First-principles data

[optB86b-vdW] hexagonal WSi2, neutral tungsten vacancy, supercell size: 27 atoms, chemical potential limit: W-rich (remark: doubtful: it includes the strain energy of another functional's geometry): E_form = 1.92 eV
[PW91] Be2Li (Fd-3m), neutral Li vacancy, 48-atom cell, Be-rich: E_form = 2.65 eV
[PET-OMat-S (machine-learned potential)] HgTe (F-43m), neutral Te vacancy, 32-atom cell, Te-rich: E_form = 1.33 eV
[MACE-MPA-0+D3(BJ) (machine-learned potential)] Ba2TiSnO6 (Amm2, No. 38), neutral oxygen vacancy (next to 1 Sn and 1 Ti), supercell size: 40 atoms, reference: pure elements: E_form = 4.06 eV
[PET-OMat-S (machine-learned potential)] WSSe, neutral sulfur vacancy in a sheet, supercell size: 36 atoms, reference: pure elements: E_form = 3.24 eV
[PET-OMat-S (machine-learned potential)] Na6TlBi (R-3m), neutral Tl vacancy, 32-atom cell, from the pure elements: E_form = 0.48 eV
[PBEsol] ordered CdS0.5Se0.5 (R-3m, No. 166), neutral selenium vacancy, supercell size: 28 atoms, reference: pure elements: E_form = 1.52 eV
[BLYP] InGa2Al3P6 (P31m, No. 157), neutral indium on the aluminum site, supercell size: 36 atoms, reference: pure elements (remark: doubtful: it includes the strain energy of another functional's geometry): E_form = 1.59 eV
[PET-OMat-S (machine-learned potential)] MgAl2 (I4/mmm, No. 139), neutral aluminum vacancy, supercell size: 27 atoms, chemical potential limit: Mg-rich: E_form = 0.66 eV
[MACE-MPA-0+D3(BJ) (machine-learned potential)] ordered YSc1.5Al0.5N3 (C2/m, No. 12), neutral nitrogen self-interstitial, supercell size: 36 atoms, reference: pure elements: E_form = 2.08 eV
[r2SCAN] ordered Sc0.25In0.75N (P4/mmm, No. 123), neutral indium on the scandium site, 32-atom supercell at -3% equibiaxial strain parallel to (001), pure elements as reservoirs (remark: doubtful: it includes the strain energy of another functional's geometry): E_form = 4.20 eV
[PBE] ordered Na0.5Li0.5YO2 (P21, No. 4), neutral lithium on the sodium site, supercell size: 32 atoms, reference: pure elements (remark: doubtful: it includes the strain energy of another functional's geometry): E_form = -0.72 eV
[PET-OMat-S (machine-learned potential)] Al2S3 (Cc), neutral S vacancy (site 1 of 3), 30-atom cell, S-rich: E_form = 2.68 eV
[PBEsol] ordered In0.5GaAl0.5Se3 (R3, No. 146), neutral gallium vacancy (site 2 of 2), supercell size: 30 atoms, reference: pure elements: E_form = 3.50 eV
[SevenNet-0 (machine-learned potential)] Ru4PdNi3Si4 (Pm), neutral Pd-on-Si antisite (next to 2 Ni, 2 Pd and 5 Ru), 24-atom cell, from the pure elements: E_form = 2.26 eV
[PBEsol] Ga5AlAs6 (P3m1, No. 156), neutral gallium vacancy (site 2 of 5), supercell size: 36 atoms, reference: pure elements (remark: doubtful): E_form = 3.11 eV
[PBE+D3(BJ)] WVS4 (P-6m2, No. 187), neutral hydrogen in an interstitial position, supercell size: 24 atoms, reference: pure elements: E_form = -0.05 eV
[rSCAN] ordered Sn1.5Ge1.5N4 (R-3m, No. 166), neutral nitrogen self-interstitial, supercell size: 28 atoms, reference: pure elements (remark: doubtful: it includes the strain energy of another functional's geometry): E_form = 3.78 eV
[PET-OMat-S (machine-learned potential)] ordered Mg0.75Zn0.25O (Cmmm, No. 65), neutral magnesium vacancy (site 1 of 2), supercell size: 32 atoms, reference: pure elements: E_form = 7.02 eV
[MACE-MPA-0+D3(BJ) (machine-learned potential)] ordered AlSe0.5S0.5 (R3m, No. 160), neutral aluminum vacancy (site 1 of 4), supercell size: 32 atoms, reference: pure elements: E_form = 1.98 eV
[PBEsol] InAlO3 (R32), neutral O interstitial, 40-atom cell, from the pure elements: E_form = 1.67 eV
[r2SCAN] SnGe2SiO8 (P2), neutral O vacancy (next to 2 Ge and 1 Sn), 24-atom cell, from the pure elements: E_form = 4.82 eV
[PET-MAD-S 1.6 (machine-learned potential)] NbAs2 (I4/mmm, No. 139), neutral niobium vacancy, supercell size: 27 atoms, chemical potential limit: Nb-rich (remark: doubtful: it includes the strain energy of another functional's geometry): E_form = 2.20 eV
[PBE] BaPbSSe (R3m, No. 160), neutral lead vacancy, supercell size: 28 atoms, reference: pure elements: E_form = 3.18 eV